Simulation summary

| compound | symmetry | theory | result |
|---|---|---|---|
| strontium cyanate (SrC2O2N2) | R3c | DFT-r2SCAN | 2p-projected electron count per C site in the occupied bands 1.7; DOS-weighted average of E − E_VBM over occupied C 2p states -6.14 eV; 2p-projected electron count per O site in the occupied bands 4.8; DOS-weighted average of E − E_VBM over occupied O 2p states -2.88 eV; 2p-projected electron count per N site in the occupied bands 3.9; DOS-weighted average of E − E_VBM over occupied N 2p states -3.25 eV |
| MgPa2O6 | Pnnm | DFT-r2SCAN | 6d-projected electron count per Pa site in the occupied bands 1.5; DOS-weighted average of E − E_VBM over occupied Pa 6d states -3.18 eV; 5f-projected electron count per Pa site in the occupied bands 1.4; DOS-weighted average of E − E_VBM over occupied Pa 5f states -1.89 eV; 2p-projected electron count per O site in the occupied bands 4.7; DOS-weighted average of E − E_VBM over occupied O 2p states -2.17 eV |
| TaMo3 | Immm | DFT-r2SCAN | 5d-projected electron count per Ta site in the occupied bands 3.9; barycentre of the filled part of the Ta 5d band referenced to the Fermi energy -2.50 eV; 4d-projected electron count per Mo site in the occupied bands 5.2; barycentre of the filled part of the Mo 4d band referenced to the Fermi energy -2.59 eV |
| CsNa3Tl2I6 | C2/m | r²SCAN+rVV10 | 5p-projected electron count per Cs site in the occupied bands 6.0; DOS-weighted average of E − E_VBM over occupied Cs 5p states -7.60 eV; 6s-projected electron count per Tl site in the occupied bands 2.0; DOS-weighted average of E − E_VBM over occupied Tl 6s states -4.07 eV; 6p-projected electron count per Tl site in the occupied bands 0.9; 5p-projected electron count per I site in the occupied bands 5.6 |